Computed values

[r2SCAN+U and HSE06] LaCr₃B₄O₁₂ [R32]: piezoelectric stress coefficient e_33 maximized over crystal orientation = 0.77 C m⁻², maximum longitudinal piezoelectric coefficient d_33* = 7.1 pC/N, max. shear d coefficient = 17.0 pC/N, magnitude of d_h = 0.0 pC/N, max. longitudinal piezo voltage constant g = 66.0 mV m/N, maximum k_t² = 1.8 %
[r2SCAN+U and HSE06] Ti₅O₉ [P1]: piezoelectric stress coefficient e_33 maximized over crystal orientation = 1.65 C m⁻², maximum longitudinal piezoelectric coefficient d_33* = 6.8 pC/N, max. shear d coefficient = 12.8 pC/N, magnitude of d_h = 3.3 pC/N, max. longitudinal piezo voltage constant g = 23.7 mV m/N, maximum k_t² = 3.2 %
[r²SCAN] SnZn₂GeN₄ [I4̄]: piezoelectric stress coefficient e_33 maximized over crystal orientation = 0.55 C m⁻², maximum longitudinal piezoelectric coefficient d_33* = 2.3 pC/N, max. shear d coefficient = 4.1 pC/N, magnitude of d_h = 0.0 pC/N, max. longitudinal piezo voltage constant g = 22.7 mV m/N, maximum k_t² = 0.9 %
[r²SCAN] MoBa₂O₅ [Pna2₁]: piezoelectric stress coefficient e_33 maximized over crystal orientation = 2.67 C m⁻², maximum longitudinal piezoelectric coefficient d_33* = 27.6 pC/N, max. shear d coefficient = 33.8 pC/N, magnitude of d_h = 30.2 pC/N, max. longitudinal piezo voltage constant g = 78.3 mV m/N, maximum k_t² = 18.6 %
[r2SCAN and HSE06] NbBa₂F₈ [Cm]: piezoelectric stress coefficient e_33 maximized over crystal orientation = 0.30 C m⁻², maximum longitudinal piezoelectric coefficient d_33* = 3.5 pC/N, max. shear d coefficient = 5.7 pC/N, magnitude of d_h = 3.5 pC/N, max. longitudinal piezo voltage constant g = 45.3 mV m/N, maximum k_t² = 0.9 %
[r2SCAN+U and HSE06] fresnoite-type VBa₂Si₂O₈: piezoelectric stress coefficient e_33 maximized over crystal orientation = 0.82 C m⁻², maximum longitudinal piezoelectric coefficient d_33* = 10.4 pC/N, max. shear d coefficient = 22.5 pC/N, magnitude of d_h = 6.1 pC/N, max. longitudinal piezo voltage constant g = 112 mV m/N, maximum k_t² = 6.9 %
[r2SCAN+rVV10 and r2SCAN] cinnabar-type HgO: piezoelectric stress coefficient e_33 maximized over crystal orientation = 0.02 C m⁻², maximum longitudinal piezoelectric coefficient d_33* = 0.3 pC/N, max. shear d coefficient = 1.0 pC/N, magnitude of d_h = 0.0 pC/N, max. longitudinal piezo voltage constant g = 3.5 mV m/N, maximum k_t² = 0.0 %
[r2SCAN+U and HSE06] FeCo₂GeO₆ [R3]: piezoelectric stress coefficient e_33 maximized over crystal orientation = 0.81 C m⁻², maximum longitudinal piezoelectric coefficient d_33* = 4.6 pC/N, max. shear d coefficient = 9.4 pC/N, magnitude of d_h = 0.7 pC/N, max. longitudinal piezo voltage constant g = 38.7 mV m/N, maximum k_t² = 1.6 %
[r2SCAN+U and HSE06] Cr₂MnCoO₆ [R3]: piezoelectric stress coefficient e_33 maximized over crystal orientation = 0.37 C m⁻², maximum longitudinal piezoelectric coefficient d_33* = 1.5 pC/N, max. shear d coefficient = 2.7 pC/N, magnitude of d_h = 0.6 pC/N, max. longitudinal piezo voltage constant g = 14.6 mV m/N, maximum k_t² = 0.3 %
[r2SCAN and HSE06] FeMnLa₃S₇ [P6₃]: piezoelectric stress coefficient e_33 maximized over crystal orientation = 1.55 C m⁻², maximum longitudinal piezoelectric coefficient d_33* = 43.0 pC/N, max. shear d coefficient = 46.3 pC/N, magnitude of d_h = 12.0 pC/N, max. longitudinal piezo voltage constant g = 149 mV m/N, maximum k_t² = 13.8 %
[r²SCAN] ZrY₂CaO₆ [R3]: piezoelectric stress coefficient e_33 maximized over crystal orientation = 0.64 C m⁻², maximum longitudinal piezoelectric coefficient d_33* = 3.6 pC/N, max. shear d coefficient = 3.6 pC/N, magnitude of d_h = 3.6 pC/N, max. longitudinal piezo voltage constant g = 26.1 mV m/N, maximum k_t² = 1.7 %
[r2SCAN+rVV10 and r2SCAN] Ge₇F₁₆ [Cc]: piezoelectric stress coefficient e_33 maximized over crystal orientation = 2.22 C m⁻², maximum longitudinal piezoelectric coefficient d_33* = 51.5 pC/N, magnitude of d_h = 36.8 pC/N, max. longitudinal piezo voltage constant g = 137 mV m/N, maximum k_t² = 28.0 %, maximum e_31,f = 1.38 C m⁻²
[r²SCAN] Ba3Lu4O9 [R3]: piezoelectric stress coefficient e_33 maximized over crystal orientation = 0.57 C m⁻², maximum longitudinal piezoelectric coefficient d_33* = 2.3 pC/N, max. shear d coefficient = 4.6 pC/N, magnitude of d_h = 2.7 pC/N, max. longitudinal piezo voltage constant g = 12.4 mV m/N, maximum k_t² = 0.3 %
[r2SCAN+U and HSE06] Al₃FeSr₂O₈ [P2₁]: piezoelectric stress coefficient e_33 maximized over crystal orientation = 1.01 C m⁻², maximum longitudinal piezoelectric coefficient d_33* = 10.4 pC/N, max. shear d coefficient = 11.4 pC/N, magnitude of d_h = 7.0 pC/N, max. longitudinal piezo voltage constant g = 116 mV m/N, maximum k_t² = 9.5 %
[r²SCAN] CrMg₂CaN₄ [Pmn2₁]: piezoelectric stress coefficient e_33 maximized over crystal orientation = 0.94 C m⁻², maximum longitudinal piezoelectric coefficient d_33* = 11.2 pC/N, max. shear d coefficient = 17.4 pC/N, magnitude of d_h = 2.0 pC/N, max. longitudinal piezo voltage constant g = 84.1 mV m/N, maximum k_t² = 4.3 %
[r²SCAN] V₅CdK₄O₁₅Cl [P4]: piezoelectric stress coefficient e_33 maximized over crystal orientation = 0.54 C m⁻², maximum longitudinal piezoelectric coefficient d_33* = 15.4 pC/N, magnitude of d_h = 13.7 pC/N, max. longitudinal piezo voltage constant g = 217 mV m/N, maximum k_t² = 11.0 %, max. thickness-shear k² = 3.8 %
[r²SCAN] Zn₂CaSrF₈ [I4̄]: piezoelectric stress coefficient e_33 maximized over crystal orientation = 0.17 C m⁻², maximum longitudinal piezoelectric coefficient d_33* = 3.6 pC/N, max. shear d coefficient = 8.1 pC/N, magnitude of d_h = 0.0 pC/N, max. longitudinal piezo voltage constant g = 34.8 mV m/N, maximum k_t² = 0.3 %
[r²SCAN] LiH₂AsO₄ [Pna2₁]: piezoelectric stress coefficient e_33 maximized over crystal orientation = 0.47 C m⁻², maximum longitudinal piezoelectric coefficient d_33* = 9.1 pC/N, max. shear d coefficient = 13.1 pC/N, magnitude of d_h = 5.9 pC/N, max. longitudinal piezo voltage constant g = 181 mV m/N, maximum k_t² = 6.9 %
[r²SCAN] AgGaO2 [I-42d]: piezoelectric stress coefficient e_33 maximized over crystal orientation = 0.41 C m⁻², magnitude of d_h = 0.0 pC/N, maximum k_t² = 1.0 %, max. thickness-shear k² = 15.5 %, maximum e_31,f = 0.59 C m⁻², maximum energy harvesting figure of merit = 3.5 GPa
[r2SCAN+U and HSE06] YMn3(BO3)4 [R3]: piezoelectric stress coefficient e_33 maximized over crystal orientation = 0.54 C m⁻², maximum longitudinal piezoelectric coefficient d_33* = 4.0 pC/N, max. shear d coefficient = 8.1 pC/N, magnitude of d_h = 1.3 pC/N, max. longitudinal piezo voltage constant g = 41.1 mV m/N, maximum k_t² = 1.0 %
[r²SCAN] SbO₂F [Cc]: piezoelectric stress coefficient e_33 maximized over crystal orientation = 0.49 C m⁻², maximum longitudinal piezoelectric coefficient d_33* = 5.6 pC/N, max. shear d coefficient = 10.4 pC/N, magnitude of d_h = 0.7 pC/N, max. longitudinal piezo voltage constant g = 45.1 mV m/N, maximum k_t² = 1.2 %
[r²SCAN] InAl₃B₄O₁₂ [R32]: piezoelectric stress coefficient e_33 maximized over crystal orientation = 0.40 C m⁻², maximum longitudinal piezoelectric coefficient d_33* = 1.5 pC/N, max. shear d coefficient = 3.3 pC/N, magnitude of d_h = 0.0 pC/N, max. longitudinal piezo voltage constant g = 18.1 mV m/N, maximum k_t² = 0.4 %
[r²SCAN] TaMnIrAl [F-43m]: piezoelectric stress coefficient e_33 maximized over crystal orientation = 1.36 C m⁻², maximum longitudinal piezoelectric coefficient d_33* = 4.6 pC/N, max. shear d coefficient = 7.9 pC/N, magnitude of d_h = 0.0 pC/N, max. longitudinal piezo voltage constant g = 10.8 mV m/N, maximum k_t² = 1.0 %
[r²SCAN] Zn₂SiO₅ [Imm2]: piezoelectric stress coefficient e_33 maximized over crystal orientation = 0.42 C m⁻², maximum longitudinal piezoelectric coefficient d_33* = 5.2 pC/N, max. shear d coefficient = 7.6 pC/N, magnitude of d_h = 0.6 pC/N, max. longitudinal piezo voltage constant g = 100 mV m/N, maximum k_t² = 2.6 %
[r2SCAN+rVV10 and r2SCAN] SnAg₂SrSe₂S₂ [C2]: piezoelectric stress coefficient e_33 maximized over crystal orientation = 0.39 C m⁻², maximum longitudinal piezoelectric coefficient d_33* = 13.6 pC/N, max. shear d coefficient = 39.5 pC/N, magnitude of d_h = 4.7 pC/N, max. longitudinal piezo voltage constant g = 91.5 mV m/N, maximum k_t² = 1.4 %
[r²SCAN] ZrLaF₇ [P2₁]: piezoelectric stress coefficient e_33 maximized over crystal orientation = 0.24 C m⁻², max. longitudinal piezo voltage constant g = 102 mV m/N, maximum k_t² = 1.2 %, max. thickness-shear k² = 0.8 %, maximum e_31,f = 0.11 C m⁻², maximum energy harvesting figure of merit = 0.16 GPa
[r²SCAN] HfSnSi2O7 [C2]: piezoelectric stress coefficient e_33 maximized over crystal orientation = 1.71 C m⁻², maximum longitudinal piezoelectric coefficient d_33* = 20.5 pC/N, max. shear d coefficient = 52.6 pC/N, magnitude of d_h = 0.7 pC/N, max. longitudinal piezo voltage constant g = 53.8 mV m/N, maximum k_t² = 4.3 %
[r2SCAN+rVV10 and r2SCAN] Ag2HgI4 [P-42m]: piezoelectric stress coefficient e_33 maximized over crystal orientation = 0.39 C m⁻², maximum longitudinal piezoelectric coefficient d_33* = 25.8 pC/N, max. shear d coefficient = 51.3 pC/N, magnitude of d_h = 0.0 pC/N, max. longitudinal piezo voltage constant g = 274 mV m/N, maximum k_t² = 5.9 %
[r2SCAN+rVV10 and r2SCAN] wurtz-stannite GaCd₂AgSe₄: piezoelectric stress coefficient e_33 maximized over crystal orientation = 0.27 C m⁻², maximum longitudinal piezoelectric coefficient d_33* = 6.4 pC/N, max. shear d coefficient = 10.9 pC/N, magnitude of d_h = 1.0 pC/N, max. longitudinal piezo voltage constant g = 69.1 mV m/N, maximum k_t² = 0.9 %
[r2SCAN and HSE06] Y3AlVS7 [P63]: piezoelectric stress coefficient e_33 maximized over crystal orientation = 0.79 C m⁻², maximum longitudinal piezoelectric coefficient d_33* = 8.1 pC/N, max. shear d coefficient = 7.9 pC/N, magnitude of d_h = 5.1 pC/N, max. longitudinal piezo voltage constant g = 63.4 mV m/N, maximum k_t² = 4.3 %
[r2SCAN+U and HSE06] langasite NbFe₃Ba₃Si₂O₁₄: piezoelectric stress coefficient e_33 maximized over crystal orientation = 0.46 C m⁻², maximum longitudinal piezoelectric coefficient d_33* = 7.2 pC/N, max. shear d coefficient = 14.4 pC/N, magnitude of d_h = 0.0 pC/N, max. longitudinal piezo voltage constant g = 62.0 mV m/N, maximum k_t² = 1.5 %
[r2SCAN+U and PBEsol+U] FeBi₃O₇ [P2₁]: piezoelectric stress coefficient e_33 maximized over crystal orientation = 1.29 C m⁻², maximum longitudinal piezoelectric coefficient d_33* = 8.0 pC/N, max. shear d coefficient = 7.9 pC/N, magnitude of d_h = 7.2 pC/N, max. longitudinal piezo voltage constant g = 22.7 mV m/N, maximum k_t² = 2.7 %